1. ordered Ta$_{0.5}$Nb$_{0.5}$P (Pc), ε$_{biax}$ = -3% in the (001) plane: DFT (PBEsol) atomic volume 15.0 Å^3/atom
2. AuCu$_{2}$I$_{3}$ (P3m1): DFT-LDA calculated bandgap 0.65 eV